We ran HSE06 on interstitial In near the interface of amorphous Al2O3 on amorphous InGaZn4O7 (0.7 Å into the amorphous InGaZn4O7 from interface 2, bonded to 5 O at charge +3, bonded to 5 O at charge +1) (remark: one site in one model; shallow levels aren't counted; includes a wider rearrangement of the stack; the defect moves or rebonds away from this site) and found that its charge state stable throughout the band gap of amorphous InGaZn$_4$O$_7$ is 3 e.